[DFT-r2SCAN] Cr1 O6 Pt1 Rh1 [P-31c]: d ln M/d ln V = 0.89, bulk modulus −V(∂P/∂V) = 236 GPa
[r²SCAN+rVV10] Ba7SbSe5 [Cmcm]: d ln M/d ln V = 0.05, bulk modulus −V(∂P/∂V) = 33.9 GPa
[DFT-r2SCAN] Ag3 F5 [C2/m]: d ln M/d ln V = 0.00, bulk modulus −V(∂P/∂V) = 60.8 GPa
[r²SCAN+rVV10] C8H12N2NiO4S [Pmc21]: d ln M/d ln V = 0.00, bulk modulus −V(∂P/∂V) = 38.5 GPa